Simulation summary

gaseous TiCl3(acac), acac: acetylacetonato by PBE0-D3(BJ) => closest Ti-Cl separation between the central atom and its ligands 2.201 Å, longest Ti-Cl bond length, centre to ligand 2.225 Å, closest Ti-O separation between the central atom and its ligands 1.911 Å, longest Ti-O bond length, centre to ligand 2.011 Å, q_IAO of the central Ti 1.32 e, net Bader charge on the Ti center 2.20 e
GaAs:Se (F-43m, N_Se = 8.1×10²⁰ cm⁻³, 3.7% of As sites), periodic array of neutral dopants, at the undoped r2SCAN lattice by r2SCAN (remark: rough, as the carriers share unlike valleys) => average relative change in lattice parameter for an unconstrained cell 0.291 %, solute lattice expansion coefficient (linear strain per solute number density) 3.57 Å³
Al (Fm-3m), (111) cleavage through a layer of substitutional Re on Al sites, 3.63 Re per nm² or 1 per 4 primitive cells of the plane, neutral cell, cut between atomic planes 2.30 Å apart by RPBE on rescaled r2SCAN geometries (remark: not checked against measurements) => change in rigid work of separation per Re atom relative to the pure crystal 0.88 eV, critical stress σc for rigid cleavage, estimated at the r²SCAN peak-stress opening 14.7 GPa, relative change in peak traction compared with the pure crystal, estimated at the r2SCAN peak opening 35.6 %
aqueous oxidation of the Si-H bond of Si(OSiH3)(SiH3)2-H (a cluster model of silicon's native oxide) by HO2⁻, 3 further explicit waters, etchant at 1 mol/L, multistep oxidation by PBE0-D3(BJ)/SMD//B3LYP-D4 (remark: this method missed its lab check; no saddle was found, so a constrained structure stands in for it) => ΔG_TS1 relative to the sum of the isolated reactants (Si–O bond making, T = 25 °C) 28.5 kJ mol⁻¹
α-cristobalite SiO2(101) with 4.9 single Si-OH groups per nm², reaction O-Hf(OEt)3* → O-Hf(OH)(OEt)2* + CH2=CH2 (alkene elimination; following O-H* + Hf(OEt)4 → O-Hf(OEt)3* + EtOH; the grafted Hf is bonded to one O and one OH of the surface), 1.63 nm² cell by RPBE//r2SCAN+rVV10 (remark: not checked against measurements) => transition-state energy relative to an intermediate 2.04 eV, reverse activation barrier measured from the adsorbed final state 1.12 eV
β-phase ZrF4(-111), ligand transfer F* + BCl3 → Cl* + BFCl2, which hands Cl to a top Zr atom (originally bonded to 6 F), 1.80 nm² cell by ωB97M-V//r2SCAN+rVV10 (remark: r2SCAN+rVV10 missed its lab check on barriers) => activation barrier relative to the adsorbed state 0.46 eV, relative energy of the transition state, with the separated reactants as zero -0.08 eV, reverse reaction barrier with the products still adsorbed 0.68 eV, overall activation barrier including product desorption (maximum energy increase from any state to a subsequent one) 0.46 eV
bond scission of adsorbed SiIOH that gives OH* and SiI* on Si-terminated MoSi2(112) with the tetragonal crystal structure by r2SCAN+rVV10//rev-vdW-DF2 (remark: the same calculation in rev-vdW-DF2 missed its lab check; no saddle, as the path falls straight to the products; further bonds break past the saddle) => E_max(proposed path) − E(adsorbed reactant) 0.21 eV
bare a-InGaZnO4, Ta atom (in C8H24N4Ta; bonded to 4 N, and to O of the surface) of the adsorbed product of the step Ta(NMe2)5 → Ta(NMe2)4* + NMe2*, coverage 0.86 per nm² by r2SCAN ΔSCF on r2SCAN+rVV10 geometries (remark: not checked against measurements; one small patch, and a learned potential made the glass; the product may have lower forms; less sure for a transition metal in a compound) => core-level Ta 4f7/2 binding-energy shift (relative to Ta bonded to 5 N in gaseous Ta(NMe2)5) 1.39 eV, initial-state part of the Ta 4f7/2 shift (relative to Ta bonded to 5 N in gaseous Ta(NMe2)5) 2.15 eV, final-state (screening) part of the Ta 4f7/2 shift (relative to Ta bonded to 5 N in gaseous Ta(NMe2)5) -0.76 eV
OH-terminated a-MoO3 (4.1 OH/nm²) as a model for molybdenum native oxide, reaction C3H9Si* + H2 → C3H10Si + H* at a full inhibitor layer of (dimethylamino)trimethylsilane (bound by SiMe3(NMe2) + H* → SiC3H9* + C2H7N; 2.7 per nm²), 1.46 nm² cell by r2SCAN+rVV10 (remark: one patch of a glass that a learned potential made) => H–O bond length of the newly formed bond in the product 0.96 Å
free pair of neutral argon and vanadium atoms, lowest electronic state found, relative to the separate atoms by scalar-relativistic LDA (remark: not checked against measurements) => potential energy of interaction with the atoms 0.5 Å apart 861.5 eV, potential energy of interaction with the atoms 0.6 Å apart 512.0 eV, potential energy of interaction with the atoms 0.7 Å apart 310.4 eV, potential energy of interaction with the atoms 0.8 Å apart 185.0 eV, potential energy of interaction with the atoms 0.9 Å apart 113.9 eV, potential energy of interaction with the atoms 1 Å apart 75.13 eV
RhAl (Pm-3m), free-standing 1.05 nm thick (110) film, 5 atomic layers by r2SCAN (remark: this method missed its lab check on elements' work functions) => work function Φ 4.91 eV
bare NiAl(110) surface, surface Ni atom (bonded to H, 6 Al and 4 Ni; level with the adsorbate-free surface's top heavy atom) beside intact adsorbed SiHMe3, coverage 1.08 per nm² by PBEsol ΔSCF on r2SCAN+rVV10 geometries (remark: its lab check passed, but had no case like this) => Ni 2p3/2 core-electron binding energy (CEBE) from EF on a scale anchored to one measured line 852.67 eV, Ni 2p3/2 binding energy shift relative to the substrate peak -0.20 eV
elementary step SiFI2* → SiI2* + F* on the Ru/Si-terminated (110) surface of RuSi in the CsCl structure type by r2SCAN+rVV10//rev-vdW-DF2 (remark: the same calculation in rev-vdW-DF2 missed its lab check) => barrier height from the adsorbed reactant to the transition state 1.50 eV
3C-SiC, Au_Si center by DD-RSH-CAM => ZPL (e⁻ capture at q = +1) 1.72 eV, reorganization energy for electron capture by the q = +1 defect 0.23 eV, avg. phonon energy (e⁻ capture at q = +1) 81 meV, lower bound on the HR factor for electron capture at charge +1 2.9, classical electron capture barrier for charge state +1 2.37 eV, free-to-bound emission peak (radiative electron capture, initial q = +1) 1.49 eV
perovskite (SrTiO3)_8 containing 4 substitutional Ca at Sr positions, one quasi-random cell, (110) film at 0% biaxial strain, space group Pm by PBEsol (remark: not checked against measurements; for one orientation of the dopants) => in-plane stress (σxx + σyy)/2 (tensile positive) 0.7 GPa
clean (110) surface of molybdenum, reaction [C4H7O]* + MoCl5 → Cl* + [C4H7O]MoCl4* at a full inhibitor layer of butanal (bound by butanal → C4H7O* + ½ H2; 5.9 per nm²), less one molecule per cell,, 1.54 nm² cell, gas at 10 Pa by transition-state theory on rev-vdW-DF2//r2SCAN+rVV10 (remark: not checked against measurements; each molecule is taken to wait as the bound ion; from a constrained structure, not a true saddle; the adsorbed precursor is ionized, so this holds only at about one per cell; the product can fall back, so it assumes a further step that takes 1 s; the rate leaves out the wait in a deeper state, so may be far too fast; the top may be a constrained point on the way into the layer; with estimated vibrations) => base-10 logarithm of the per-site net rate in s⁻¹ at 250 °C, assuming no competing reactions -1.8, base-10 logarithm of the per-site net rate in s⁻¹ at 400 °C, assuming no competing reactions -4.5, base-10 logarithm of the per-site net rate in s⁻¹ at 550 °C, assuming no competing reactions -6.3